Simulation summary

amorphous InGaZnO4, O atom (bonded to 1 In, 1 Ga and 1 Zn; 3.49 Å from the defect) at interstitial H (charge -1; as H on metal; nearest metals Zn at 1.7 Å, Zn at 1.7 Å, Zn at 2.6 Å, Zn at 2.8 Å and Zn at 3.3 Å) / HSE06 on r²SCAN geometries (remark: such values missed their lab check; a learned potential made the glass; usually not the lowest form at this charge; includes a lasting rearrangement of the glass) / quadrupole coupling C_Q of ¹⁷O 5.13 MHz